DFT results

- amorphous mixed oxide of indium, gallium and zinc in the atomic proportions 1:2:1, O atom (neighbours Ga at 1.88 Å (which has 4 O), Ga at 1.94 Å (5 O), Ga at 1.96 Å (4 O); 3.22 Å from the defect) at an O vacancy holding one H (charge +1; as H on metal; the missing O was bonded to 1 In and 2 Ga; nearest metals Ga at 1.8 Å, Ga at 2.2 Å, In at 3.3 Å, In at 3.4 Å and Ga at 3.5 Å): HSE06 on r2SCAN geometries (remark: such values missed their lab check; a learned potential made the glass) quadrupole coupling C_Q of ¹⁷O 5.98 MHz, field-gradient asymmetry η 0.56
- amorphous ternary oxide containing gallium and zinc in a mole ratio of 2 to 1, O atom (bonded to 2 Ga and 1 Zn; 3.36 Å from the defect) at an O vacancy (charge 0; the missing O was bonded to 2 Ga and 1 Zn; nearest metals Zn at 1.3 Å, Ga at 1.6 Å, Ga at 2.8 Å, Ga at 3.2 Å and Ga at 3.5 Å): LAK on r2SCAN geometries (remark: such values missed their lab check; a learned potential made the glass; includes a lasting rearrangement of the glass) quadrupole coupling C_Q of ¹⁷O -5.07 MHz
- amorphous In-Ga oxide (In:Ga = 1:2), O atom (bonded to 2 In and 1 Ga; 3.25 Å from the defect) at interstitial H (charge -1; as a hydroxyl; nearest metals Ga at 2.5 Å, In at 2.6 Å, Ga at 2.8 Å, In at 2.9 Å and Ga at 2.9 Å): DFT (r2SCAN) (remark: such values missed their lab check; a learned potential made the glass; metals trap two of the electrons, and in HSE06 such forms are almost never as stable as charge +1; includes a lasting rearrangement of the glass) quadrupole coupling C_Q of ¹⁷O -2.99 MHz, field-gradient asymmetry η 0.72
- amorphous mixed oxide of indium, gallium and zinc in the atomic proportions 2:3:1, O atom (neighbours Ga at 1.84 Å (which has 4 O), In at 2.17 Å (5 O), In at 2.44 Å (6 O), In at 2.49 Å (5 O); 2.49 Å from the defect) at an O vacancy with one H 2.1 Å away (charge -1; as H on metal; the missing O was bonded to 1 In and 2 Ga; the metals nearest to the vacant site are Ga at 1.6 Å, Ga at 1.6 Å, In at 2.3 Å, Ga at 3.5 Å and Ga at 3.8 Å): DFT (r2SCAN) (remark: such values missed their lab check; a learned potential made the glass; metals trap two of the electrons, and in HSE06 such forms are almost never as stable as charge +1) quadrupole coupling C_Q of ¹⁷O 3.07 MHz, field-gradient asymmetry η 0.62